DFT results

compound  system  theory  remark  result
perovskite BaSnO3  (001) film at 0% biaxial strain, space group I4/mcm, pseudocubic axes a ≤ b, single domain at 0 K and fixed strain  LDA  not checked against measurements; its symmetry isn't settled  average static dielectric constant 20.4; out-of-plane ε(0) 20.5; static κ along the a axis 20.2; static dielectric constant along b 20.5; total (ionic + electronic) dielectric constant in the c direction 20.5
polar orthorhombic (Pca21) ZrO2 with Ba on 6.25% of the cation sites and W on 6.25% of the cation sites  stress-free, one quasi-random Zr28Ba2W2O64 cell  r²SCAN+rVV10  linear only in small fields; functionals disagree widely  tr(ε^S)/3 (static, relative) 37.4; long-axis (a) static dielectric constant, strain-clamped 25.2; static dielectric constant along b at fixed strain 37.9; static relative permittivity εr along the polar c-axis at constant strain 49.1
tetragonal HfO2:In,Nb (P42/nmc, 12.5% In and 12.5% Nb relative to all cations)  stress-free, one quasi-random Hf24In4Nb4O64 cell  LDA  the same calculation in r2SCAN+rVV10 missed its lab check; the tetragonal cell is distorted, and is tetragonal only on average  tr(ε^S)/3 (static, relative) 46.0; minimum principal static dielectric constant (clamped, constant strain) 19.5; intermediate principal value of the clamped static dielectric tensor 49.1; highest principal static relative permittivity at constant strain 69.5
tetragonal (P42/nmc) Hf0.5Zr0.5O2 with Ge on 6.25% of the cation sites and uncompensated vacancies on 3.12% of the O sites  stress-free, one quasi-random Hf15Zr15Ge2O62 cell  r²SCAN  the same calculation in r2SCAN+rVV10 missed its lab check; the tetragonal cell is distorted, and is tetragonal only on average; the cell is held, and may deform if free  tr(ε^S)/3 (static, relative) 35.1; minimum principal static dielectric constant (clamped, constant strain) 19.0; intermediate principal value of the clamped static dielectric tensor 36.0; highest principal static relative permittivity at constant strain 50.4
tetragonal P42/nmc ZrO2 with La substituting 3.12% of the cation sites and F substituting 1.56% of the anion sites  stress-free, one quasi-random Zr31LaO63F cell  r²SCAN  the same calculation in r2SCAN+rVV10 missed its lab check  tr(ε^S)/3 (static, relative) 58.8; minimum principal static dielectric constant (clamped, constant strain) 18.8; intermediate principal value of the clamped static dielectric tensor 76.1; highest principal static relative permittivity at constant strain 81.6
polar orthorhombic (Pca21) ZrO2 with Ce on 6.25% of the cation sites  (001) film at +1% biaxial strain, one quasi-random Zr30Ce2O64 cell  LDA  not checked against measurements  tr(ε^S)/3 (static, relative) 26.9; static relative permittivity εr along the film normal at constant strain 28.3; ⟨ε∞⟩ 5.66; long-axis (a) static dielectric constant, strain-clamped 23.0; static dielectric constant along b at fixed strain 29.4; static relative permittivity εr along the polar c-axis at constant strain 28.3
LaLuO3 crystallized in a perovskite lattice  (001) film at 0% biaxial strain, space group Pnma, pseudocubic axes a ≤ b, single domain at 0 K and fixed strain  PBEsol  not checked against measurements  average static dielectric constant 31.0; out-of-plane ε(0) 28.5; static κ along the a axis 28.4; static dielectric constant along b 36.0; total (ionic + electronic) dielectric constant in the c direction 28.5
polar Pca2₁ HfO2 containing La on 12.5% of cation sites together with compensating O-site vacancies on 3.12% of O sites  (001) film at 0% biaxial strain, one quasi-random Hf28La4O62 cell  r²SCAN  not checked against measurements  tr(ε^S)/3 (static, relative) 24.8; static relative permittivity εr along the film normal at constant strain 27.3; ⟨ε∞⟩ 4.64; long-axis (a) static dielectric constant, strain-clamped 22.5; static dielectric constant along b at fixed strain 24.6; static relative permittivity εr along the polar c-axis at constant strain 27.3
monoclinic (P21/c) HfO2 with Al on 6.25% of the cation sites, Sc on 6.25% of the cation sites and compensating vacancies on 3.12% of the O sites  stress-free, one quasi-random Hf28Al2Sc2O62 cell  LDA  -  tr(ε^S)/3 (static, relative) 17.3; minimum principal static dielectric constant (clamped, constant strain) 14.8; intermediate principal value of the clamped static dielectric tensor 17.9; highest principal static relative permittivity at constant strain 19.4
(110) SrTiO3/LaScO3 perovskite SL  1 and 1 cation planes in turn, stress-free, space group P21, pseudocubic axes a ≤ b, single domain at 0 K and fixed strain  r²SCAN+rVV10 with PBEsol's Born charges and ε∞  this method missed its lab check; the cell is polar, so this may be a frozen ferroelectric's response; omits the quantum motion that keeps real SrTiO3 non-polar  average static dielectric constant 42.8; out-of-plane static dielectric constant 53.6; static κ along the a axis 41.9; static dielectric constant along b 42.8; total (ionic + electronic) dielectric constant in the c direction 43.6
perovskite SrSnO3  (110) film at +2% biaxial strain, space group Pnma, pseudocubic axes a ≤ b, single domain at 0 K and fixed strain  LDA  not checked against measurements  average static dielectric constant 17.0; out-of-plane ε(0) 15.6; static κ along the a axis 15.9; static dielectric constant along b 15.9; total (ionic + electronic) dielectric constant in the c direction 19.3
charge-compensated Sb-doped tetragonal Hf0.5Zr0.5O2 (P42/nmc) with Sb on 6.25% of cation sites and vacancies on 1.56% of O sites  stress-free, one quasi-random Hf15Zr15Sb2O63 cell  HSE06  the same calculation in r2SCAN+rVV10 missed its lab check; the tetragonal cell is distorted, and is tetragonal only on average  tr(ε^S)/3 (static, relative) 34.2; minimum principal static dielectric constant (clamped, constant strain) 22.6; intermediate principal value of the clamped static dielectric tensor 37.1; highest principal static relative permittivity at constant strain 42.8
TiO2/GeO2 superlattice (rutile phase, (001) stacking)  5 and 1 cation planes in turn, stress-free, space group C2/m, the ideal rutile cell's axes a ≤ b, single domain at 0 K and fixed strain  r²SCAN+rVV10 with PBEsol's Born charges and ε∞  this method missed its lab check; undoped rutile TiO2 comes out much too soft  average static dielectric constant 141; out-of-plane static dielectric constant 144; static κ along the a axis 139; static dielectric constant along b 139; total (ionic + electronic) dielectric constant in the c direction 144
monoclinic (P21/c) HfO2 with Gd on 12.5% and Ce on 6.25% of cation sites and compensating vacancies on 3.12% of O sites  stress-free, one quasi-random Hf26Gd4Ce2O62 cell  HSE06  -  tr(ε^S)/3 (static, relative) 18.0; minimum principal static dielectric constant (clamped, constant strain) 16.1; intermediate principal value of the clamped static dielectric tensor 18.0; highest principal static relative permittivity at constant strain 19.9
polar orthorhombic (Pca21) HfO2 with Sc on 6.25% of the cation sites and Ta on 6.25% of the cation sites  stress-free, one quasi-random Hf28Sc2Ta2O64 cell  r²SCAN+rVV10  -  tr(ε^S)/3 (static, relative) 21.5; long-axis (a) static dielectric constant, strain-clamped 19.2; static dielectric constant along b at fixed strain 23.4; static relative permittivity εr along the polar c-axis at constant strain 21.9
charge-compensated La-doped tetragonal ZrO2 (P42/nmc) with La on 6.25% of cation sites and vacancies on 1.56% of O sites  clamped to the polar phase's (111) plane at -3% biaxial strain, in its own lowest orientation, one quasi-random Zr30La2O63 cell  r²SCAN+rVV10  this method missed its lab check; the tetragonal cell is distorted, and is tetragonal only on average; functionals disagree widely  tr(ε^S)/3 (static, relative) 38.2; static permittivity normal to the film at fixed strain, with its fourfold axis at about 55° to the film's normal 48.3; minimum principal static dielectric constant (clamped, constant strain) 19.2; intermediate principal value of the clamped static dielectric tensor 33.9; highest principal static relative permittivity at constant strain 61.6